Simulation summary

WO3 [Pm-3m], -0.5% biaxial strain in the (001) plane; PET-OMat-S (machine-learned potential); lowest ω_opt(Γ) (< 0 if imaginary): 48.29 cm-1
NbPI [P3m1]; PBE+D3(BJ); formation energy: -0.4 eV/atom